IrMnCoSi (F-43m) by LDA (VWN) (remark: doubtful) => DOS within ~0.2 eV of EF 0.332 states/eV per atom, spin polarisation near the Fermi level 52.11 %
Ni4CuSn5 (P4/m) by WC => DOS within ~0.2 eV of EF 0.550 states/eV per atom
In2B3N3As2 (Cm), at 5 GPa by PBEsol => DOS within ~0.2 eV of EF 0.153 states/eV per atom
rock-salt TaC (Fm-3m) by r2SCAN => DOS within ~0.2 eV of EF 0.300 states/eV per atom, average Fermi velocity 9.977 10⁵ m/s
Mn2AlAs3 (P-6m2) by PBE => DOS within ~0.2 eV of EF 0.656 states/eV per atom, spin polarisation near the Fermi level -18.09 %, largest single-site spin moment (m_max) 2.883 μB
NbWSe2Te2 (P3m1), (0001)-plane biaxial strain: -1% by PBE+D3(BJ) => DOS within ~0.2 eV of EF 0.618 states/eV per atom, strain energy per atom 2.834 meV per atom, direction-averaged in-plane stress σip (positive for tension) -1.778 GPa
Ta2TiVB4 (P2/m), on the lattice of Ta2TiVC4 by PBE => DOS within ~0.2 eV of EF 0.244 states/eV per atom
AuCuV2Se4 (P-6m2), at 15 GPa by PBEsol+SOC => DOS within ~0.2 eV of EF 0.405 states/eV per atom
PdNi6Al (P4/mmm) by PBE => DOS within ~0.2 eV of EF 1.257 states/eV per atom, spin polarisation near the Fermi level -57.04 %, largest single-site spin moment (m_max) 0.465 μB
Co2PtPd (Pmmm) by revTPSS => DOS within ~0.2 eV of EF 0.951 states/eV per atom, average Fermi velocity 3.500 10⁵ m/s, spin polarisation near the Fermi level -63.75 %, largest single-site spin moment (m_max) 1.911 μB
Ga3SbS4 (I4/mmm), (001) in-plane biaxial strain of -4.5%, no out-of-plane cell relaxation by PBE (remark: doubtful) => DOS within ~0.2 eV of EF 0.424 states/eV per atom
Li4InGe (P-6m2) by PW91 => DOS within ~0.2 eV of EF 0.325 states/eV per atom
Ta3NbS8, sheet, +3% biaxial strain in its plane by r2SCAN => DOS within ~0.2 eV of EF 0.645 states/eV per atom, strain energy per atom 29.27 meV per atom, average in-plane stress (tensile positive) 4.550 N/m
rutile VO2 (P42/mnm), +1.5% shear deformation between [001] and [110] by PBE => DOS within ~0.2 eV of EF 0.513 states/eV per atom, spin polarisation near the Fermi level 96.57 %, largest single-site spin moment (m_max) 1.051 μB, strain energy per atom 0.885 meV per atom, τ 1.886 GPa
GaSb (Cmcm) by PBE+D3(BJ) => DOS within ~0.2 eV of EF 0.359 states/eV per atom, average Fermi velocity 10.02 10⁵ m/s, energy relative to the P4/mmm phase -125.6 meV per atom
AgAuPdSn (Pm) by vdW-DF-cx => DOS within ~0.2 eV of EF 0.390 states/eV per atom